Calculated properties

WTc3C2 in #187; r²SCAN; G 219 GPa; modulus of elasticity in tension 546 GPa
ScMg2BTe in #123; r²SCAN+rVV10; G 52 GPa; modulus of elasticity in tension 125 GPa